Simulation summary

crystal	space group	system	functional	remark	isotropic ²⁵Mg hyperfine coupling a [MHz]	axial ²⁵Mg hyperfine coupling b (A∥ = a + 2b) [MHz]
periclase (MgO)	-	Au replacing Mg, charge +1, spin 1, about Oh symmetry, nucleus: Mg with 6 O at 2.06 to 2.10 Å, 4.26 Å from the atom with the most spin, mean of 6 alike	r²SCAN on HSE06 geometries	the isotropic part lacks core polarization	-1.60	-0.31
m-HfO₂	-	complex formed by an interstitial Cu atom and Mg replacing Hf, charge 0, spin 1/2, about C1 symmetry, nucleus: Mg with 6 O at 2.01 to 2.33 Å and 1 Cu at 2.46 Å, part of the defect, 2.46 Å from the atom with the most spin	DD-PBE0 on HSE06 geometries	the isotropic part lacks core polarization	0.88	-0.18
c-BN	-	complex formed by an interstitial H atom and Mg replacing B, charge +1, spin 1/2, about Cs symmetry, nucleus: Mg with 4 N at 1.83 to 1.86 Å, part of the defect, 1.86 Å from the atom with the most spin	DD-PBE0 on HSE06 geometries	probably depends on the cell's size; the isotropic part lacks core polarization	9.20	-2.89
C	Fd-3m	Mg on C's site next to a vacancy of C, charge -1, spin 3/2, about C2h symmetry, nucleus: Mg with 6 C at 2.06 to 2.09 Å, part of the defect, 2.08 Å from the atom with the most spin	r²SCAN on HSE06 geometries	the ground state is unsure; the isotropic part lacks core polarization	7.01	-1.80
alpha-Al₂O₃	-	complex formed by Mg replacing Al and Ga replacing Al, charge +1, spin 1, about C1 symmetry, nucleus: Mg with 6 O at 1.94 to 2.34 Å, part of the defect, 2.34 Å from the atom with the most spin	HSE06	the isotropic part lacks core polarization	1.15	-0.29
4H-SiC	-	complex formed by Mg replacing Si and Al replacing Si, 4H polytype, charge 0, spin 3/2, on the hexagonal site of Si and the quasi-cubic site of Si, about Cs symmetry, nucleus: Mg with 4 C at 2.10 to 2.13 Å, part of the defect, 2.1 Å from the atom with the most spin	HSE06	the isotropic part lacks core polarization	9.88	-0.39
wurtzite GaN	P63mc	Mg on Ga's site next to Zn on Ga's site, charge 0, spin 1, about Cs symmetry, nucleus: Mg with 4 N at 2.02 to 2.09 Å, part of the defect, 2.09 Å from the atom with the most spin	r²SCAN on HSE06 geometries	probably depends on the cell's size; the isotropic part lacks core polarization	2.26	-0.47
2H-AlN	-	complex formed by Mg replacing Al and Ca replacing Al, charge 0, spin 1, about Cs symmetry, nucleus: Mg with 4 N at 2.00 to 2.06 Å, part of the defect, 3.3 Å from the atom with the most spin	DD-PBE0 on HSE06 geometries	the ground state is unsure; the isotropic part lacks core polarization	2.21	-0.19